Ta3AsP2 in #187 by HSE06 hybrid DFT => elastic constant C33 451.0 GPa, elastic constant C44 212.1 GPa, Poisson's ratio (Hill average) 0.236, longitudinal speed of sound in a polycrystal 5.787 km/s, transverse speed of sound in a polycrystal 3.402 km/s, elastic Debye temperature 444.2 K
PtIr2Cu3 in P-6m2, +1.5% biaxial strain in the (0001) plane by HSE03 => computed band gap 0.00 eV
HgZnCuBO4 in #82 by r2SCAN meta-GGA => lowest optical phonon at the zone centre (negative if imaginary) -57.29 cm⁻¹
TiPdIn in P63/mmc by HSE06 hybrid DFT => formation energy -0.55 eV per atom
Fe-Co-In-Ga compound FeCo2InGa3 in #12 by r2SCAN meta-GGA (remark: doubtful) => mean distance from In to its 6 nearest neighbours 2.563 Å, mean distance from Ga to its 6 nearest neighbours 2.531 Å
GeBi2SeTe3 in #160, +1.2% equibiaxial strain in (11-20) by rVV10 => lowest optical phonon at the zone centre (negative if imaginary) 28.62 cm⁻¹
LuOH in #166 by r2SCAN+D3(BJ) => static dielectric constant 14.1
ordered MgS0.5Te0.5 in #156 by GAM => lowest optical phonon at the zone centre (negative if imaginary) 34.40 cm⁻¹
BaScTe2F in P4/mmm by r2SCAN meta-GGA (remark: doubtful) => mean lattice thermal conductivity at 300 K 4.686 W/(m K), lattice thermal conductivity across the c axis at 300 K 3.459 W/(m K), mean lattice thermal conductivity at 300 K with a single isotope of each element 4.741 W/(m K)
MgCdZnO3 in P3m1, +1.5% uniaxial strain along [1-100], other dimensions held by DFT (PBEsol) => energy relative to the unstrained cell 1.159 meV/atom, uniaxial stress, positive in tension 2.419 GPa
KCuO in I4/mmm, -3% biaxial strain in the (001) plane by r2SCAN meta-GGA (remark: without LO-TO splitting) => highest zone-center phonon frequency 637 cm⁻¹
Cs3WO3F3 in R3 by DFT (PBEsol) => lattice constant a 6.697 Å, lattice constant c 16.36 Å, density 5.389 g/cm³, mean distance to the nearest neighbour 2.230 Å